Computed values

Within ωB97M-V//r2SCAN+rVV10, the reaction O-H* + Si(nPr)Cl3 → O-Si(nPr)Cl2* + HCl (Si(nPr)Cl3 = trichloro(propyl)silane) on amorphous Al2O3 with 7.2 OH per nm² (1.11 nm² cell) (remark: r2SCAN+rVV10 missed its lab check on barriers; a lower path may exist; an adduct forms first, over the path's highest saddle; one patch of a glass that a learned potential made; the slab has a lower form) is found to have a transition-state energy of an earlier step on adsorption (relative to the separated reactants) of -0.64 eV.